Computed values

## glassy In2O3, In atom (bonded to 6 O at 2.11 to 2.35 Å) (the lower in coupling of 2 such), pristine structure from quench run 5
HSE06 on r2SCAN geometries results
remark: such values missed their lab check, which had only other elements; a learned potential made the glass
quadrupole coupling C_Q of ¹¹⁵In: -129 MHz

## AlN (P63mc) with O on 1.39% of the N sites (6.7×10²⁰ cm⁻³), periodic array of neutral dopants, at the undoped r2SCAN lattice, no spin-orbit coupling
LAK on r2SCAN geometries results
remark: not checked against measurements; the sampled k-points may miss some valleys
Fermi level above the conduction band edge (undoped host with as many electrons in jellium): 0.723 eV